First-principles data

[r2SCAN+rVV10] a-SiO2 terminated by OH at an areal density of 4.1 nm⁻², band of the O-H stretch of hydrogen-bonded OH bonded to Si (the 2nd highest in wavenumber of 3 such; one mode per cell) at the reacting site before the step O-H* + SiMe3Cl → O-SiMe3* + HCl, A_cell = 1.5 nm² (remark: not checked against measurements; one small patch, and a learned potential made the glass): IR intensity per cell with the field normal to the surface = 0.2 km/mol
[PBEsol] β-Si3N4(0001) with 6.0 NH2 and 6.0 NH per nm², band of the rock of CH3 bonded to Si (the 3rd highest in wavenumber of 4 such; one mode per cell) at the reacting site after the step N-H* + SiMe3(NMe2) → N-SiMe2(NMe2)* + CH4, 1.5 nm² cell (remark: not checked against measurements; the product may have lower forms): IR intensity per cell with the field normal to the surface = 0.9 km/mol
[r2SCAN+rVV10] (001) face of silicon (2×1 structure, rest of the surface covered with H), band of the umbrella of SiH3 bonded to Ge (one mode per cell) at the reacting site after the step SiH3Cl(g) → SiH3* + Cl* (at the two atoms of one dimer (bare Ge and bare Ge)), A_cell = 2.4 nm² (remark: not checked against measurements; this method's intensities are noisy on Si and Ge, and weak ones by twofold or more; the product may have lower forms): IR intensity per cell with the field normal to the surface = 130 km/mol
[r2SCAN+rVV10] hydroxylated m-HfO2(-111) surface (OH coverage: 2.3 nm⁻² terminal, 2.3 nm⁻² bridging), band of the Si-C stretch of CH3 bonded to Si (mixed with the rock of CH3 bonded to Si; 2 modes per cell) at the reacting site after the step O-H* + SiMe2(NMe2)2 → O-SiMe2(NMe2)* + HNMe2, A_cell = 1.3 nm² (remark: not checked against measurements; the product may have lower forms): IR intensity per cell with the field normal to the surface = 8.7 km/mol
[PBEsol] α-Al2O3(0001) (hydroxylated, bridging OH: 15.3 nm⁻²), band of the O-C stretch of CH3 bonded to O (the lower in wavenumber of 2 such; 2 modes per cell) at the reacting site after the step O-H* + Hf(OMe)4 → O-Hf(OMe)3* + MeOH, A_cell = 1.4 nm² (remark: not checked against measurements; the product may have lower forms; rough, from few k-points): total in-plane IR intensity per cell (both components added) = 290 km/mol
[r2SCAN+rVV10] Ge(100)-(2×1), with one OH and one H on each dimer, and every OH on the same side of the row, band of the rock of CH2 bonded to C and N (mixed with the rock of CH3 bonded to C; the lower in wavenumber of 2 such; 2 modes per cell) at the reacting site after the step O-H* + Hf(NEtMe)4 → O-Hf(NEtMe)3* + HNEtMe, 1.3 nm² cell (remark: not checked against measurements; this method's intensities are noisy on Si and Ge, and weak ones by twofold or more; the product may have lower forms): IR intensity per cell with the field normal to the surface = 2.5 km/mol
[PBEsol] clean Si0.5Ge0.5(001)-2×1, band of the Si-Ge stretch of GeH3 bonded to Si (mixed with the motion of the slab's own bonds; one mode per cell) at the reacting site after the step GeH4(g) → GeH3* + H* (at the two atoms of one dimer (bare Si and bare Si)), 2.5 nm² cell (remark: not checked against measurements; the product may have lower forms; rough, from few k-points): total in-plane IR intensity per cell (both components added) = 0.4 km/mol
[r2SCAN+rVV10] hydroxylated (-111) surface of monoclinic ZrO2 with 4.5 bridging OH groups per nm², band of the bend of OH bonded to two Zr (the higher in wavenumber of 2 such; 2 modes per cell) at the reacting site after the step O-H* + HfCl4 → O-HfCl3* + HCl, A_cell = 1.3 nm² (remark: not checked against measurements; the product may have lower forms): IR intensity per cell with the field normal to the surface = 4.2 km/mol